Computed values

formula & symmetry & case & method & remark & result \\
\hline
ordered In$_{0.4}$Ga$_{0.6}$As & R3m & (11$\bar{2}$0) surface, film 4.2 angstroms in thickness & GGA-PBE & - & electron affinity χ 3.7 eV \\
ZrSnSSe$_{3}$ & Cm & - & HSE06@PBE & - & theoretical energy gap 1.1 eV \\
Ge$_{5}$Si$_{7}$ & R3 & P$_{\mathrm{Ge}}$ (site 5 of 5), site fraction 1/10 & LDA & doubtful: it includes the strain energy of another functional's geometry & energy of substitution 0.2 eV \\
InGaN2 & P3m1 & neutral In vacancy (site 1 of 2), under +2.4% of biaxial strain in the (0001) plane (on the ordered crystal's own axes), 32-atom cell & GGA-PBE & - & cell spin magnetic moment 2.9 μB; largest single-site spin moment (m$_{max}$) 0.245 μB \\